With r²SCAN+rVV10, we obtain for the reaction Y* + 3 F* + HCOOH(g) → Y vacancy + YF2(HCOO)(g) + HF(g) at a top Y atom (originally bonded to 8 F) on YF3(010) (1.66 nm² cell) (remark: this method missed its lab check on which materials etch) a net reaction energy per atom removed of 6.16 eV.

With r²SCAN+rVV10, we obtain for the reaction GeH4(g) → GeH3* + H* (dissociative adsorption; GeH3 goes to the Si atom and H to the As atom) at the two atoms of one dimer (bare Si and bare As) on clean (001) surface of silicon with 2×1 periodicity (slab model with a 2.36 nm² lateral cell) (remark: other bonds change too; the product isn't quite the equation's) a ZPE correction to the reaction energy, separated reactants → product of -0.01 eV.

Calculations on arsenic replacing boron in monoclinic Al7BN8 (space group Cm) (atomically ordered alloy) with r2SCAN yield a nearest-neighbour As–N distance, charge state +2 of 1.82 Å, a magnitude of the As displacement from its lattice site for defect charge +2 of 0.05 Å, a nearest-neighbour As–N distance, charge state 0 of 1.91 Å, a magnitude of the As displacement from its lattice site for defect charge 0 of 0.07 Å, a nearest-neighbour As–N distance, charge state -2 of 1.97 Å and a magnitude of the As displacement from its lattice site for defect charge -2 of 0.40 Å.

With transition-state theory on rev-vdW-DF2//r²SCAN+rVV10, we obtain for the reaction C4H10O3P* + H2O → BuPO3H2 + OH* at a full inhibitor layer of butylphosphonic acid (bound by BuPO3H2 + OH* → PC4H10O3* + H2O; 0.7 per nm²) on methylated amorphous SiO2 as a model for SiOCH, with 2.8 Si–CH3 nm⁻² and 1.4 OH nm⁻² (lateral cell area 1.45 nm², under 10 Pa of gas) (remark: r2SCAN+rVV10 missed its lab check on layers' densities and losses; one patch of a glass that a learned potential made; the products lie above the transition state; the saddle covers only an earlier part of the step; the slab may have a lower form) an E_a(from adsorbed state, 250 °C) in the Arrhenius rate law of 0.62 eV, a common logarithm of the forward reaction rate coefficient (per second, from the adsorbed state) at 250 °C of 6.0 and a log10 of the reaction probability per impingement at T = 250 °C of -5.6.